Calculated properties

Cs2KRbAs6 (space group Fmm2) by HSE06 → ρ_calc 3.660 g cm⁻³, average nearest-neighbor distance 2.902 angstrom, lattice constant a 9.109 angstrom, b 16.32 angstrom, lattice parameter c 10.25 angstrom, Rb–neighbour distance averaged over the 10 closest atoms 3.629 angstrom
Pd4Pt4Sn (space group I4/mmm) by r2SCAN → ρ_calc 15.67 g cm⁻³, average nearest-neighbor distance 2.779 angstrom, lattice constant a 8.364 angstrom, lattice parameter c 4.014 angstrom, Pd–neighbour distance averaged over the 12 closest atoms 2.802 angstrom, Pt–neighbour distance averaged over the 12 closest atoms 2.805 angstrom
cubic Hf2Zr6ON (space group Fm-3m) by r2SCAN → ρ_calc 8.280 g cm⁻³, average nearest-neighbor distance 2.451 angstrom, lattice constant a 9.084 angstrom, O–neighbour distance averaged over the 6 closest atoms 2.284 angstrom, N–neighbour distance averaged over the 6 closest atoms 2.257 angstrom
monoclinic La2Fe2SiGe3 (space group Pm) by r2SCAN → ρ_calc 7.011 g cm⁻³, average nearest-neighbor distance 2.503 angstrom, Si–neighbour distance averaged over the 3 closest atoms 2.333 angstrom, Ge–neighbour distance averaged over the 3 closest atoms 2.513 angstrom
orthorhombic Rb2LiSb (space group Cmcm) by r2SCAN → ρ_calc 3.139 g cm⁻³, average nearest-neighbor distance 3.195 angstrom, lattice constant a 11.09 angstrom, b 8.803 angstrom, lattice parameter c 6.494 angstrom, Rb–neighbour distance averaged over the 15 closest atoms 4.120 angstrom
Pd6AgGa2 (space group Fmmm) by r2SCAN → ρ_calc 10.94 g cm⁻³, average nearest-neighbor distance 2.611 angstrom, lattice constant a 4.222 angstrom, b 10.10 angstrom, lattice parameter c 12.62 angstrom, Ga–neighbour distance averaged over the 12 closest atoms 2.749 angstrom
monoclinic La2PtPdAsP (space group Cm) by r2SCAN → ρ_calc 8.687 g cm⁻³, average nearest-neighbor distance 2.687 angstrom, lattice constant a 17.87 angstrom, b 4.309 angstrom, lattice parameter c 7.494 angstrom, lattice parameter β (conventional cell) 114.8 deg
monoclinic BaZn2Al2Ga3 (space group Cm) by r2SCAN → ρ_calc 5.520 g cm⁻³, average nearest-neighbor distance 2.669 angstrom, lattice constant a 12.50 angstrom, b 4.289 angstrom, lattice parameter c 7.200 angstrom, lattice parameter β (conventional cell) 124.1 deg
orthorhombic Y3ScPd8Cu4 (space group Immm) by r2SCAN → ρ_calc 8.904 g cm⁻³, average nearest-neighbor distance 2.779 angstrom, lattice constant a 5.887 angstrom, b 7.624 angstrom, lattice parameter c 11.78 angstrom, Sc–neighbour distance averaged over the 12 closest atoms 2.813 angstrom
Pd2Pt3Te (space group C2/m) by PBEsol → ρ_calc 15.99 g cm⁻³, average nearest-neighbor distance 2.725 angstrom, lattice constant a 8.315 angstrom, b 4.735 angstrom, lattice parameter c 5.597 angstrom, lattice parameter β (conventional cell) 119.2 deg
cubic Ta4Co3Ru5Al4 (space group P-43m) by PBEsol → ρ_calc 11.35 g cm⁻³, average nearest-neighbor distance 2.609 angstrom, lattice constant a 6.051 angstrom, Co–neighbour distance averaged over the 8 closest atoms 2.613 angstrom, Ru–neighbour distance averaged over the 8 closest atoms 2.624 angstrom
rhombohedral Ga4Al2P3Sb2As (space group R3) by r2SCAN → ρ_calc 4.402 g cm⁻³, average nearest-neighbor distance 2.427 angstrom, lattice constant a 6.976 angstrom, lattice parameter c 19.98 angstrom, Ga–neighbour distance averaged over the 4 closest atoms 2.483 angstrom
cubic TiNi5 (space group F-43m) by r2SCAN → ρ_calc 8.281 g cm⁻³, average nearest-neighbor distance 2.420 angstrom, lattice constant a 6.493 angstrom, Ni–neighbour distance averaged over the 6 closest atoms 2.375 angstrom
trigonal Li14Cu2O9 (space group P-3) by r2SCAN → ρ_calc 2.738 g cm⁻³, average nearest-neighbor distance 1.905 angstrom, lattice constant a 5.686 angstrom, lattice parameter c 7.975 angstrom, Cu–neighbour distance averaged over the 4 closest atoms 1.952 angstrom
Zr3PtRhPdAlIn2 (space group Pm) by r2SCAN → ρ_calc 9.229 g cm⁻³, average nearest-neighbor distance 2.677 angstrom, lattice constant a 7.389 angstrom, b 3.500 angstrom, lattice parameter c 7.470 angstrom, lattice parameter β (conventional cell) 119.5 deg
trigonal SnAg2InBi (space group P3m1) by r2SCAN → ρ_calc 8.572 g cm⁻³, average nearest-neighbor distance 2.868 angstrom, lattice constant a 4.652 angstrom, lattice parameter c 13.61 angstrom, Ag–neighbour distance averaged over the 5 closest atoms 2.852 angstrom